r2SCAN run on tetragonal Co4 Ge1 Mn3 (112) in I4/mmm finished: surface energy γ = 2.17 J/m²
r2SCAN run on Sc2PdGa8 in P4/mmm, (100) surface finished: surface energy γ = 1.02 J/m²
r2SCAN run on orthorhombic lithium cyanide (110) in Pnma finished: surface energy γ = 0.21 J/m²
r2SCAN run on Fe2Co3Ge in P-3m1, (01-12) surface finished: surface energy γ = 2.19 J/m²
r2SCAN+U run on ZnNi9O10 in P-1, (2-21) surface finished: surface energy γ = 1.10 J/m²
r2SCAN run on SnTe in R3m, (10-11) surface finished: surface energy γ = 0.28 J/m²
r2SCAN+rVV10 run on tetragonal Bi3 In4 Pb1 (101) in I4/mcm finished: surface energy γ = 0.51 J/m²
r2SCAN+rVV10 run on RuAuSb6 in C2/m, (010) surface finished: surface energy γ = 0.78 J/m²
r2SCAN+rVV10 run on rhombohedral thallium antimony telluride (21-34) in R-3m finished: surface energy γ = 0.36 J/m²
r2SCAN run on ScIrAl5 in P4/mmm, (100) surface finished: surface energy γ = 1.66 J/m²
r2SCAN+rVV10 run on ZnGeBiAs in R3m, (01-12) surface finished: surface energy γ = 0.25 J/m²
r2SCAN run on tetragonal La6 Nb4 O24 Sr5 (112) in I41/a finished: surface energy γ = 1.04 J/m²